Computed values

PbTiO₃(001) thin-film capacitor (polar tetragonal P4mm phase) with Ru-terminated RuAl(001) electrodes at zero bias (short circuit), 16 cation planes thick, ending in TiO2 below and PbO above, CsCl-type RuAl strained to fit the film, abrupt single-domain model, polarized away from the top interface, planes counted from the interface that the polarization points away from; r2SCAN+rVV10 (remark: not checked against measurements; the electrode is strained by up to 8.0%); out-of-plane polar cation-anion offset in cation plane 13: 0.39 Å; out-of-plane polar cation-anion offset in cation plane 14: 0.29 Å; out-of-plane polar cation-anion offset in cation plane 15: 0.34 Å; out-of-plane polar cation-anion offset in cation plane 16: 0.27 Å